Q: What does r2SCAN give for Na<sub>5</sub>IrO<sub>6</sub> [C2/m]?
A: The mean Bader basin volume (Na) is 7.9 Å³, the mean Bader basin volume (Ir) is 10.3 Å³ and the mean Bader basin volume (O) is 15.3 Å³.

Task: estimate the r2SCAN result for PdCu<sub>3</sub>Zn<sub>4</sub> [I4/mmm].
Answer: mean Bader basin volume (Pd) 16.8 Å³, mean Bader basin volume (Cu) 12.7 Å³ and mean Bader basin volume (Zn) 12.1 Å³

Task: estimate the r2SCAN+rVV10 result for Pu<sub>2</sub>Cl<sub>8</sub>F [P-1].
Answer: mean Bader basin volume (Pu) 17.6 Å³, mean Bader basin volume (Cl) 28.3 Å³ and mean Bader basin volume (F) 13.6 Å³

Q: What does r2SCAN+rVV10 give for K<sub>3</sub>PaTi<sub>2</sub>Te<sub>6</sub> [C2/m]?
A: The mean Bader basin volume (K) is 22.1 Å³, the mean Bader basin volume (Pa) is 23.0 Å³, the mean Bader basin volume (Ti) is 13.2 Å³ and the mean Bader basin volume (Te) is 44.8 Å³.

Task: estimate the r2SCAN result for Nb3AuC [Cmcm].
Answer: mean Bader basin volume (Nb) 14.4 Å³, mean Bader basin volume (Au) 23.4 Å³ and mean Bader basin volume (C) 11.4 Å³

Task: estimate the r2SCAN result for Sr2LaTaO6 [C2/m].
Answer: mean Bader basin volume (Sr) 17.4 Å³, mean Bader basin volume (La) 18.1 Å³, mean Bader basin volume (Ta) 9.0 Å³ and mean Bader basin volume (O) 15.0 Å³

Task: estimate the r2SCAN result for monoclinic lithium cerium copper sulfide Li2CeCu2S4 [C2/m, monoclinic].
Answer: mean Bader basin volume (Li) 4.3 Å³, mean Bader basin volume (Ce) 17.9 Å³, mean Bader basin volume (Cu) 13.1 Å³ and mean Bader basin volume (S) 29.4 Å³

Task: estimate the r2SCAN result for TaNiP [P21/m].
Answer: mean Bader basin volume (Ta) 13.0 Å³, mean Bader basin volume (Ni) 10.5 Å³ and mean Bader basin volume (P) 14.8 Å³

Task: estimate the r2SCAN result for ZrNiZn<sub>2</sub> [F-43m].
Answer: mean Bader basin volume (Zr) 13.8 Å³, mean Bader basin volume (Ni) 15.9 Å³ and mean Bader basin volume (Zn) 14.5 Å³

Task: estimate the r2SCAN result for SmPtAs [P6<sub>3</sub>/mmc].
Answer: mean Bader basin volume (Sm) 17.7 Å³, mean Bader basin volume (Pt) 23.9 Å³ and mean Bader basin volume (As) 21.3 Å³

Task: estimate the r2SCAN result for LaZn<sub>3</sub>Ga<sub>2</sub> [C2/m].
Answer: mean Bader basin volume (La) 23.4 Å³, mean Bader basin volume (Zn) 16.6 Å³ and mean Bader basin volume (Ga) 20.1 Å³

Q: What does r2SCAN give for Ca6Ag3Zn [P21/m]?
A: The mean Bader basin volume (Ca) is 19.0 Å³, the mean Bader basin volume (Ag) is 49.4 Å³ and the mean Bader basin volume (Zn) is 42.6 Å³.